Compound, Case, Method, Remark, Spin magnetic moment per dopant atom [μ_B], Magnetic moment of the rhenium atom [μ_B], Contribution of Re's neighbours to the magnetic moment [μ_B]
ZnO (space group P63mc) doped with 1.2×10²¹ cm⁻³ Re (2.78% of the Zn sublattice), "periodic array of neutral dopants, at the undoped r2SCAN lattice, site symmetry 1, no spin-orbit coupling", DFT (r2SCAN), "not checked against measurements; another form is close in energy, and other methods may prefer it", 3, 2.27, 0.31